Compound	Space group	Case	Theory	Remark	Electron effective mass [electron masses]
ordered Si0.5Ge0.5	#187	+1.5% biaxial strain in the (10-10) plane, other dimensions held	r2SCAN	-	0.34
RbKCl2F12	#148	+2% biaxial strain in the (11-20) plane	r2SCAN	doubtful: two programs disagree under PBEsol	4.03
W3MoSe6Te2	#25	+4.5% shear strain between [010] and [001]	r2SCAN+D3(BJ)	-	0.59
La2GeBr2	#166	on the lattice of La2SnBr2	r2SCAN+rVV10	-	0.54
Hg3PI3	#6	on the lattice of Hg3AsI3	LDA	-	0.07
CsAsCl6	#216	-	HSE06	-	0.89
RbLi2BrCl2	#71	+1.6% uniaxial strain along [010]	PBEsol	-	0.39
C28H22O2S4	P21/c	at 1 GPa	r2SCAN+D3(BJ)	doubtful: two programs disagree under rVV10	2.29
LiFeBr2I2	#5	-1.5% biaxial strain in the (001) plane	PBEsol	-	3.75
hemusite (Cu6SnMoS8)	-	at 8 GPa	r2SCAN	-	2.59
PbH3Br	#36	-	rev-vdW-DF2	-	0.37
lithium disulfide	#194	+4.5% biaxial strain in the (0001) plane, other dimensions held	TPSS	-	0.62
wolframite-type scandium tantalate	#13	-2.4% uniaxial strain along [010]	SCAN	doubtful	1.97
Ag2TeI6	R-3	-	HSE12s	-	1.40
Li3GaN2	Ia-3	-3% biaxial strain in the (110) plane	PBEsol	-	0.38
indium(III) chloride	-	free-standing 2D crystal, on the lattice of InBr3	HSE06	-	0.70